Calculated properties

Formula  Space group  Theory  Shear modulus G [GPa]  Young's modulus [GPa]
KVCl<sub>6</sub>  I-4  r2SCAN+rVV10  4  11